At the r2SCAN with spin–orbit coupling level, BiCa3I3 in Pm-3m shows a valence-band Δ_SO of 1.64 eV, a hole-band spin splitting of 0.00 meV, a valence-band spin-splitting strength α_v of 0.00 eV Å, an energy separation of the spin-split conduction bands of 0.00 meV and a coefficient α of the linear-in-k spin splitting in the conduction band of 0.00 eV Å.
According to r2SCAN with spin–orbit coupling, Sc2Se3 in P2_1/m has a valence-band Δ_SO of 0.41 eV, a hole-band spin splitting of 0.00 meV, a valence-band spin-splitting strength α_v of 0.00 eV Å, an energy separation of the spin-split conduction bands of 0.00 meV and a coefficient α of the linear-in-k spin splitting in the conduction band of 0.00 eV Å.
At the r2SCAN with spin–orbit coupling level, LiAg2Br3 in Cc shows a valence-band Δ_SO of 0.14 eV, a hole-band spin splitting of 15 meV, a valence-band spin-splitting strength α_v of 0.20 eV Å and an energy separation of the spin-split conduction bands of 0.00 meV.
At the r2SCAN with spin–orbit coupling level, K2SrSnSe4 in I-42m shows a valence-band Δ_SO of 0.19 eV, a hole-band spin splitting of 5 meV, a valence-band spin-splitting strength α_v of 0.15 eV Å and an energy separation of the spin-split conduction bands of 0.00 meV.
According to r2SCAN with spin–orbit coupling, ScCuSe2 in P3m1 has a valence-band Δ_SO of 0.21 eV, a hole-band spin splitting of 0.00 meV, a valence-band spin-splitting strength α_v of 0.08 eV Å and an energy separation of the spin-split conduction bands of 0.00 meV.
At the r2SCAN with spin–orbit coupling level, Cu2In2Te3S in C2 shows a valence-band Δ_SO of 0.34 eV, a hole-band spin splitting of 49 meV, a valence-band spin-splitting strength α_v of 1.6 eV Å, an energy separation of the spin-split conduction bands of 29 meV and a coefficient α of the linear-in-k spin splitting in the conduction band of 1.5 eV Å.
At the r2SCAN with spin–orbit coupling level, Zn3MgCsAs2P in Pmm2 shows a valence-band Δ_SO of 0.21 eV, a hole-band spin splitting of 0.00 meV and an energy separation of the spin-split conduction bands of 0.00 meV.
According to r2SCAN with spin–orbit coupling, half-Heusler IrZrSb has a valence-band Δ_SO of 0.63 eV, a hole-band spin splitting of 0.00 meV and an energy separation of the spin-split conduction bands of 0.00 meV.
According to r2SCAN with spin–orbit coupling, YK2IO6 in Fm-3m has a valence-band Δ_SO of 0.019 eV, a hole-band spin splitting of 0.00 meV, a valence-band spin-splitting strength α_v of 0.00 eV Å, an energy separation of the spin-split conduction bands of 0.00 meV and a coefficient α of the linear-in-k spin splitting in the conduction band of 0.00 eV Å.
At the r2SCAN with spin–orbit coupling level, UCeCs2Se6 in Fm-3m shows a valence-band Δ_SO of 0.21 eV, a hole-band spin splitting of 0.00 meV, a valence-band spin-splitting strength α_v of 0.00 eV Å, an energy separation of the spin-split conduction bands of 0.00 meV and a coefficient α of the linear-in-k spin splitting in the conduction band of 0.00 eV Å.
According to r2SCAN with spin–orbit coupling, GaNaPH in P3m1 has a valence-band Δ_SO of 0.085 eV, a hole-band spin splitting of 0.00 meV and an energy separation of the spin-split conduction bands of 3 meV.
At the r2SCAN with spin–orbit coupling level, Al2InAs3 in Cc shows a valence-band Δ_SO of 0.31 eV, a hole-band spin splitting of 0.00 meV, a valence-band spin-splitting strength α_v of 0.06 eV Å and an energy separation of the spin-split conduction bands of 0.00 meV.
According to r2SCAN with spin–orbit coupling, LaBN2 in R-3c has a valence-band Δ_SO of 0.096 eV, a hole-band spin splitting of 0.00 meV, a valence-band spin-splitting strength α_v of 0.00 eV Å, an energy separation of the spin-split conduction bands of 0.00 meV and a coefficient α of the linear-in-k spin splitting in the conduction band of 0.00 eV Å.
According to r2SCAN with spin–orbit coupling, Ba2Br3Cl in Pn-3m has a valence-band Δ_SO of 0.014 eV, a hole-band spin splitting of 0.00 meV, a valence-band spin-splitting strength α_v of 0.00 eV Å, an energy separation of the spin-split conduction bands of 0.00 meV and a coefficient α of the linear-in-k spin splitting in the conduction band of 0.00 eV Å.
According to r2SCAN with spin–orbit coupling, ZnBeGe2As4 in I-4 has a valence-band Δ_SO of 0.31 eV, a hole-band spin splitting of 0.00 meV, a valence-band spin-splitting strength α_v of 0.06 eV Å, an energy separation of the spin-split conduction bands of 1 meV and a coefficient α of the linear-in-k spin splitting in the conduction band of 0.10 eV Å.
According to r2SCAN with spin–orbit coupling, ZnCaAsI in R-3m has a valence-band Δ_SO of 0.33 eV, a hole-band spin splitting of 0.00 meV, a valence-band spin-splitting strength α_v of 0.00 eV Å, an energy separation of the spin-split conduction bands of 0.00 meV and a coefficient α of the linear-in-k spin splitting in the conduction band of 0.00 eV Å.
At the r2SCAN with spin–orbit coupling level, MgLiNaSi in F-43m shows a valence-band Δ_SO of 0.031 eV, a hole-band spin splitting of 0.00 meV and an energy separation of the spin-split conduction bands of 0.00 meV.
At the r2SCAN with spin–orbit coupling level, AgAcBaS3 in Cmcm shows a valence-band Δ_SO of 0.052 eV, a hole-band spin splitting of 0.00 meV, a valence-band spin-splitting strength α_v of 0.00 eV Å, an energy separation of the spin-split conduction bands of 0.00 meV and a coefficient α of the linear-in-k spin splitting in the conduction band of 0.00 eV Å.
At the r2SCAN with spin–orbit coupling level, zinc-blende CuCl in F-43m shows a valence-band Δ_SO of 0.094 eV, a hole-band spin splitting of 0.00 meV and an energy separation of the spin-split conduction bands of 0.00 meV.
According to r2SCAN with spin–orbit coupling, spinel Y2CdSe4 in Fd-3m has a valence-band Δ_SO of 0.40 eV, a hole-band spin splitting of 0.00 meV, a valence-band spin-splitting strength α_v of 0.00 eV Å, an energy separation of the spin-split conduction bands of 0.00 meV and a coefficient α of the linear-in-k spin splitting in the conduction band of 0.00 eV Å.
At the r2SCAN with spin–orbit coupling level, CoFr3H6 in Fm-3m shows a valence-band Δ_SO of 0.054 eV, a hole-band spin splitting of 0.00 meV, a valence-band spin-splitting strength α_v of 0.00 eV Å, an energy separation of the spin-split conduction bands of 0.00 meV and a coefficient α of the linear-in-k spin splitting in the conduction band of 0.00 eV Å.
According to r2SCAN with spin–orbit coupling, Li3LaAs2 in P-3m1 has a valence-band Δ_SO of 0.27 eV, a hole-band spin splitting of 0.00 meV, a valence-band spin-splitting strength α_v of 0.00 eV Å, an energy separation of the spin-split conduction bands of 0.00 meV and a coefficient α of the linear-in-k spin splitting in the conduction band of 0.00 eV Å.
According to r2SCAN with spin–orbit coupling, ZnCaSbH in P3m1 has a valence-band Δ_SO of 0.53 eV, a hole-band spin splitting of 0.00 meV and an energy separation of the spin-split conduction bands of 6 meV.
According to r2SCAN with spin–orbit coupling, Pd2ZrMgSb2 in I-42d has a valence-band Δ_SO of 0.17 eV, a hole-band spin splitting of 0.00 meV, a valence-band spin-splitting strength α_v of 0.14 eV Å and an energy separation of the spin-split conduction bands of 3 meV.
According to r2SCAN with spin–orbit coupling, YFrTe2 in R-3m has a valence-band Δ_SO of 0.90 eV, a hole-band spin splitting of 0.00 meV, a valence-band spin-splitting strength α_v of 0.00 eV Å, an energy separation of the spin-split conduction bands of 0.00 meV and a coefficient α of the linear-in-k spin splitting in the conduction band of 0.00 eV Å.
At the r2SCAN with spin–orbit coupling level, Ba3Se2S in C2/c shows a valence-band Δ_SO of 0.34 eV, a hole-band spin splitting of 0.00 meV, a valence-band spin-splitting strength α_v of 0.00 eV Å, an energy separation of the spin-split conduction bands of 0.00 meV and a coefficient α of the linear-in-k spin splitting in the conduction band of 0.00 eV Å.
At the r2SCAN with spin–orbit coupling level, BeCd3Te4 in P-43m shows a valence-band Δ_SO of 0.83 eV, a hole-band spin splitting of 0.00 meV and an energy separation of the spin-split conduction bands of 0.00 meV.
According to r2SCAN with spin–orbit coupling, Cd2Sn2SbP3 in C2 has a valence-band Δ_SO of 0.25 eV, a hole-band spin splitting of 13 meV, a valence-band spin-splitting strength α_v of 0.94 eV Å, an energy separation of the spin-split conduction bands of 8 meV and a coefficient α of the linear-in-k spin splitting in the conduction band of 0.79 eV Å.
According to r2SCAN with spin–orbit coupling, La2OSBr2 in Pmc2_1 has a valence-band Δ_SO of 0.27 eV, a hole-band spin splitting of 12 meV, a valence-band spin-splitting strength α_v of 0.24 eV Å and an energy separation of the spin-split conduction bands of 0.00 meV.
At the r2SCAN with spin–orbit coupling level, Sr4RaSe5 in C2/m shows a valence-band Δ_SO of 0.43 eV, a hole-band spin splitting of 0.00 meV, a valence-band spin-splitting strength α_v of 0.00 eV Å, an energy separation of the spin-split conduction bands of 0.00 meV and a coefficient α of the linear-in-k spin splitting in the conduction band of 0.00 eV Å.
According to r2SCAN with spin–orbit coupling, La3Ba4F17 in P1 has a valence-band Δ_SO of 0.051 eV, a hole-band spin splitting of 0.00 meV and an energy separation of the spin-split conduction bands of 3 meV.
According to r2SCAN with spin–orbit coupling, Ba6SeS5 in C2/m has a valence-band Δ_SO of 0.20 eV, a hole-band spin splitting of 0.00 meV, a valence-band spin-splitting strength α_v of 0.00 eV Å, an energy separation of the spin-split conduction bands of 0.00 meV and a coefficient α of the linear-in-k spin splitting in the conduction band of 0.00 eV Å.